Calculated properties

* gas-phase reaction AlBr3(PMe3) → AlBr3 + PMe3: a collision-limit estimate on r2SCAN-D4//PBE0-D3(BJ) (remark: not checked against measurements) upper bound on log10(k∞/s⁻¹) at 200 °C 1.2, upper bound on log10(k∞/s⁻¹) at 300 °C 4.3, upper bound on log10(k∞/s⁻¹) at 400 °C 6.4
* F-covered Ru(0001) (4.0 F atoms per nm² on the terrace), etch step *RuF + *F → RuF2(g) (the Ru is an adatom, and takes F from the terrace), surface area of 1.01 nm² per cell: rev-vdW-DF2//r2SCAN+rVV10 (remark: not checked against measurements) reaction energy with the products still adsorbed 0.34 eV, ΔE_reaction (product adsorbed, most stable form found) 0.19 eV
* MoN (Pnma), one H atom captured by the N monovacancy, N vacancy creation plus H insertion beside 6 Mo, chemical potentials set by H2 gas and pure nitrogen: PBEsol on rescaled r2SCAN geometries (remark: not checked against measurements; the defect's cell may have distorted, which slightly raises its energy) solution energy without ZPE correction 1.72 eV, solution energy with zero-point vibrational energy (ZPVE) evaluated at the r2SCAN level 1.72 eV
* O⁻ production by DEA to gas-phase IrO(OH)2 with Ir(OH)2 as the neutral fragment: ωB97M-V//ωB97X-D3(BJ) (remark: not checked against measurements; includes a large, rough spin-orbit shift; a ground state's spin is unsure; spin-contaminated) 0 K thermochemical threshold energy 3.13 eV
* gaseous TaCl2Br⁺, doublet, cation of: bromodichlorotantalum: ωB97X-D3(BJ) ZPE 0.093 eV
* monoclinic ZrO2, (O(i) + Si(Zr)) complex, defect charge 0, O site with CN = 3, C1 point symmetry: r2SCAN (remark: the structure may be metastable in r2SCAN) O–O bond length at the defect 1.454 Å, shortest Si–O bond length at the defect 1.655 Å, total magnetic moment (spin contribution) 0 μ_B
* gaseous SiH2(OH)2, name: dihydroxysilane: ωB97M-V without VV10//ωB97X-D3(BJ) electric dipole moment 0.96 D
* amorphous Si3N4, reaction Si-N + HCl → Si-Cl + H-N of one molecule with one Si-N bond, at one 1.65 Å bond picked for a low transition state, with the attacked Si bonded to 4 N, and the leaving N to 3 Si at angles of 118° and 132° to the bond, in the product: r2SCAN+rVV10 (remark: a learned potential made the glass; the molecule falls apart with no barrier; the attacked bond doesn't fully break) Si–N distance (attacked atom to leaving atom) 1.76 Å, distance between the attacked Si and the Cl of the molecule 2.16 Å, interatomic distance between the reacting molecule's Cl and the migrating H 2.40 Å, interatomic distance between the departing N and the migrating H 1.02 Å
* single Mn atom on freestanding 1T-PtS2 monolayer with two S vacancies at nearest sites on opposite faces: HSE06+rVV10 on r2SCAN+rVV10 geometries (remark: not checked against measurements; the empty opening is metastable; a trap on the path costs more to leave; leaving the opening costs more) energy barrier for passing through the monolayer from the landing site 1.40 eV
* amorphous SiO2 with 4.1 OH per nm², reaction O-[C5H15N2Si]* + Ru(EtCp)2 → O-Ru(EtCp)* + [C5H15N2Si]EtCp (Ru(EtCp)2 = bis(ethylcyclopentadienyl)ruthenium) at a full inhibitor layer of tris(dimethylamino)(methyl)silane (bound by SiMe(NMe2)3 + H* → SiC5H15N2* + C2H7N; 1.4 per nm²), less one molecule per cell,, 1.45 nm² cell, gas at 10 Pa: transition-state theory on ωB97M-V//r2SCAN+rVV10 (remark: not checked against measurements; from a constrained structure, not a true saddle; one patch of a glass that a learned potential made; the final products' energy is unknown; the slab has a lower form; with estimated vibrations) log₁₀ of the net reaction rate per surface site (s⁻¹) at 150 °C, side reactions ignored -52.0, log₁₀ of the net reaction rate per surface site (s⁻¹) at 250 °C, side reactions ignored -42.3, log₁₀ of the net reaction rate per surface site (s⁻¹) at 350 °C, side reactions ignored -35.8
* zincblende ZnS, Sn(Zn), spin state with total moment 0 μB for defect charge +2 and 1 μB for defect charge +1: HSE06 (remark: such values missed their lab check) emission bandwidth at 0 K for electron capture by a center of charge +2 0.38 eV, emission FWHM at 0 K for hole capture in charge state +1 0.34 eV
* initially unpassivated InP(110) with hydrogen adsorbed to an areal density of 10.9 atoms/nm², removal of one surface atom as InH3(g), surface area of 1.47 nm² per cell: RPBE//r2SCAN+rVV10 (remark: not checked against measurements; a rebuilt layer, which a real surface needn't reach; an upper bound) ΔE_removal at the most favorable site found, with any ligands drawn from the surface 2.33 eV
* t-HfO2, Ru(Hf): r2SCAN (remark: this charge state isn't settled) shortest Ru–O separation, defect charge 0 1.92 Å, magnitude of the Ru displacement from its lattice site for defect charge 0 0.35 Å, shortest Ru–O separation, defect charge -1 2.04 Å, magnitude of the Ru displacement from its lattice site for defect charge -1 0.32 Å, shortest Ru–O separation, defect charge -4 2.05 Å, magnitude of the Ru displacement from its lattice site for defect charge -4 1.27 Å
* Sc(CH3NC(CH3)NCH2) adsorbed on Al/Sc-terminated Al3Sc(111): rev-vdW-DF2 d(Sc_ads–Al_surf), shortest 2.72 Å, minimum Sc(ads)-Sc(surf) bond distance 3.34 Å, d(C_ads–Al_surf), shortest 2.22 Å, d(C_ads–Sc_surf), shortest 2.54 Å, d(N_ads–Sc_surf), shortest 2.27 Å, maximum Sc-N bond length within the adsorbate 2.19 Å
* bare W(110), reaction [C2H5S]* + HfCl4 → Cl* + [C2H5S]HfCl3 at a full inhibitor layer of diethyl disulfide (bound by Et2S2 → 2 C2H5S*; 2.7 per nm²), 1.48 nm² cell, gas at 10 Pa: transition-state theory on rev-vdW-DF2//r2SCAN+rVV10 (remark: not checked against measurements; with estimated vibrations) Ea,des of the gaseous product at 250 °C (Arrhenius) 1.13 eV, log10 k_des (k_des in s⁻¹) for the gaseous product at 250 °C 8.7
* Ge on In's site with added H near the interface of amorphous HfO2 on amorphous In2O3, 3.1 Å into the amorphous In2O3 from interface 1: HISS (remark: one site in one model; the same calculation in HSE06 missed its lab check) defect level (+4/+2) above EV of a-In2O3 1.94 eV